Simulation summary

orthorhombic Cd3Ga2Pt3 in Pmm2, under an applied pressure of 4 GPa by PBEsol (remark: doubtful) -> d_max from Cd to its first coordination shell 2.983 Å